First-principles data

When Pb4Se5S3 (space group Cm, No. 8) is calculated with HSE06, the energy relative to the composition-weighted average of PbS2 and PbSe2 in their Fd-3m forms is 1.631 meV/atom.